## CoNi2PtSi4 [Pm], ε_[001] = +2%, uniaxial
DFT-PBEsol results
cell volume per atom: 12.6 Å³/atom

## Al8BC5 [R-3m], ε_[0001] = -0.8%, uniaxial
PET-OMat-S (machine-learned potential) results
cell volume per atom: 11.9 Å³/atom

## CoO6Pr2Zr [Fm-3m]
DFT-PBE results
cell volume per atom: 12.4 Å³/atom

## B20 cobalt monosilicide [P2_13]
LAK results
cell volume per atom: 10.7 Å³/atom